Crystal, Symmetry, Case, Theory, a-axis length [Å], Unit-cell parameter c [Å], ρ_calc [g/cm3], Nearest-neighbor distance averaged over all atoms [Å], Minimum first-shell distance around Mo [Å], Largest Mo–ligand distance in the first coordination shell [Å]
ordered MoS1.5Te0.5, P3m1, -4.5% equibiaxial strain in (0001), r2SCAN+D3(BJ), 3.108, 12.99, 6.349, 2.432, 2.369, 2.689